Within harmonic transition-state theory on RPBE//rev-vdW-DF2, the reaction SiH2Cl2* → SiH2Cl* + Cl* on Si-terminated PtSi(011) (axes b < a < c) precovered with 3.8 CH3 per nm² (1.58 nm² cell) is found to have a log10 of the site-normalized backward rate constant in s⁻¹ at unit coverages, 300 °C of -4.8 and a base-10 logarithm of the reaction probability per incident gas molecule at 300 °C, if not blocked by the layer of -12.5.
the reaction SiH2I2* → SiH2I* + I* on Si-terminated tetragonal WSi2(112) precovered with 14.5 Si per nm² (1.24 nm² cell) was studied in harmonic transition-state theory on rev-vdW-DF2 (remark: this method missed its lab check on clean surfaces' barriers; an adsorbed state may be short-lived; the barrier may be far too high, as the path may not begin at the reactant's lowest pose; the search may have missed a lower arrangement of the layer), where its log10 of the site-normalized backward rate constant in s⁻¹ at unit coverages, 300 °C equals -1.8.
the reaction Ir(EtCp)(chd)* → Ir(cyclo[C(CH2CH2)CHCHCHCH])(chd)* + H* on Ir(100) (chd: 1,3-cyclohexadiene) was studied in harmonic transition-state theory on rev-vdW-DF2 (remark: this method missed its lab check on barriers; an adsorbate's ring lies on the surface, and has nearly left its metal), where its log10 of the site-normalized backward rate constant in s⁻¹ at unit coverages, 300 °C equals -26.6.
Within harmonic transition-state theory on rev-vdW-DF2, the reaction Ir(C2H4)2(Cp)* → Ir(cyclo[CCHCHCHCH])(C2H4)2* + H* on Si-terminated IrSi(011) (axes b < a < c) (remark: this method missed its lab check on barriers; an adsorbate's ring lies on the surface, and has nearly left its metal; the barrier may be far too high, as the path may not begin at the reactant's lowest pose) is found to have a log10 of the site-normalized backward rate constant in s⁻¹ at unit coverages, 300 °C of -4.6.
Within harmonic transition-state theory on rev-vdW-DF2, the dissociation of adsorbed SiCl<sub>4</sub> into adsorbed SiCl<sub>3</sub> and Cl on the N-covered, Si-terminated Mo<sub>3</sub>Si(110) surface (11.8 N nm⁻²) (1.35 nm² cell) (remark: this method missed its lab check on clean surfaces' barriers; the surface itself rearranges; the layer rearranges into a higher form than its reference, and a lower one may exist; the layer rearranges into a lower form than its reference; the layer has a lower arrangement that the search missed; counts from the reactant's rearranged layer; may include a further rebuilding of the surface) is found to have a log10 of the site-normalized backward rate constant in s⁻¹ at unit coverages, 300 °C of -6.9.
Within harmonic transition-state theory on RPBE//rev-vdW-DF2, the reaction Ru(C6H6)(chd)* + O* → Ru(cyclo[CH2CHCHCHCHCH])(C6H6)* + OH* on Ru(0001) (chd: 1,3-cyclohexadiene) (remark: an adsorbate's ring lies on the surface, and has nearly left its metal) is found to have a log10 of the site-normalized backward rate constant in s⁻¹ at unit coverages, 300 °C of -4.6.
the reaction O3* → O2* + O* on Rh(111) precovered with 9.9 CO per nm² (1.01 nm² cell) was studied in harmonic transition-state theory on rev-vdW-DF2 (remark: this method missed its lab check on clean surfaces' barriers), where its log10 of the site-normalized backward rate constant in s⁻¹ at unit coverages, 300 °C equals -2.6 and its base-10 logarithm of the reaction probability per incident gas molecule at 300 °C, if not blocked by the layer equals 0.0.
H loss from cyclo[C(CHCH<sub>3</sub>)CHCHCHCH]* to the surface, giving cyclo[C(CCH<sub>3</sub>)CHCHCHCH]* + H*, on Co/Si-terminated CoSi<sub>2</sub>(110) was studied in harmonic transition-state theory on RPBE//rev-vdW-DF2 (remark: the surface itself rearranges), where its log10 of the site-normalized backward rate constant in s⁻¹ at unit coverages, 300 °C equals 3.8.
Within harmonic transition-state theory on optB88-vdW//rev-vdW-DF2, splitting of W(CO)<sub>4</sub>* into co-products W(CO)<sub>3</sub>* and CO* on the (110) face of tungsten (remark: the same calculation in rev-vdW-DF2 missed its lab check on barriers) is found to have a log10 of the site-normalized backward rate constant in s⁻¹ at unit coverages, 300 °C of 5.1.
NH<sub>3</sub>* + I* → NH<sub>2</sub>* + HI* on Mo(321) (6.3 I/nm² precoverage) (1.11 nm² cell) was studied in harmonic transition-state theory on rev-vdW-DF2 (remark: this method missed its lab check on clean surfaces' barriers; an adsorbed state may be short-lived), where its log10 of the site-normalized backward rate constant in s⁻¹ at unit coverages, 300 °C equals 6.2.
the reaction SiH3SiH2SiH2* → SiH3SiH2* + SiH2* on Si/Ti-terminated Ti5Si3(0001) was studied in harmonic transition-state theory on r²SCAN+rVV10//rev-vdW-DF2 (remark: the same calculation in rev-vdW-DF2 missed its lab check on barriers; run without spin, with rev-vdW-DF2's change with spin added; the program warned about an electronic state; only an estimate, as no saddle converged), where its log10 of the site-normalized backward rate constant in s⁻¹ at unit coverages, 300 °C equals -1.0.
Within harmonic transition-state theory on rev-vdW-DF2, the reaction Si3H8* → SiH3SiH2* + SiH3* on Si-terminated NiSi2(111) precovered with 5.2 CH2CHCH2 per nm² (1.15 nm² cell) (remark: this method missed its lab check on clean surfaces' barriers; the surface itself rearranges; the layer rearranges into a higher form than its reference, and a lower one may exist; the layer has a lower arrangement that the search missed; the search may have missed a lower arrangement of the layer; no saddle, and the path may rise further) is found to have a log10 of the site-normalized backward rate constant in s⁻¹ at unit coverages, 300 °C of -5.4.
the reaction Al(CH3)3* → Al(CH3)2* + CH3* on Al-terminated γ-TiAl(110) precovered with 8.8 Cl per nm² (1.37 nm² cell) was studied in harmonic transition-state theory on optB88-vdW//rev-vdW-DF2 (remark: the same calculation in rev-vdW-DF2 missed its lab check on clean surfaces' barriers; the surface itself rearranges; the layer rearranges into a lower form than its reference; the layer has a lower arrangement that the search missed; counts from the reactant's rearranged layer; the search may have missed a lower arrangement of the layer; may include a further rebuilding of the surface; the layer is metastable), where its log10 of the site-normalized backward rate constant in s⁻¹ at unit coverages, 300 °C equals 2.9.
Within harmonic transition-state theory on r²SCAN+rVV10//rev-vdW-DF2, the reaction Cu(hfac)2* + H* → Cu(hfac)* + Hhfac* on Cu(111) (Hhfac: hexafluoroacetylacetone (enol), hfac: hexafluoroacetylacetonate) (remark: the same calculation in rev-vdW-DF2 missed its lab check on barriers; a lower path, on which other bonds change too, may exist; only an estimate, as no saddle converged) is found to have a log10 of the site-normalized backward rate constant in s⁻¹ at unit coverages, 300 °C of 9.5.
Si<sub>3</sub>H<sub>8</sub>(ads) → SiH<sub>3</sub>SiH<sub>2</sub>(ads) + SiH<sub>3</sub>(ads) on NiSi(010) (Ni–Si termination, axis order b < a < c) was studied in harmonic transition-state theory on optB88-vdW//rev-vdW-DF2 (remark: the same calculation in rev-vdW-DF2 missed its lab check on barriers; a pose with a barely broken bond is lower), where its log10 of the site-normalized backward rate constant in s⁻¹ at unit coverages, 300 °C equals -1.6.
Within harmonic transition-state theory on rev-vdW-DF2, the reaction Ru(cyclo[CCHCHCHCHCH])(chd)* → Ru(chd)* + cyclo[CCHCHCHCHCH]* on Al/Ru-terminated RuAl(110) (chd: 1,3-cyclohexadiene) (remark: this method missed its lab check on barriers) is found to have a log10 of the site-normalized backward rate constant in s⁻¹ at unit coverages, 300 °C of 4.5.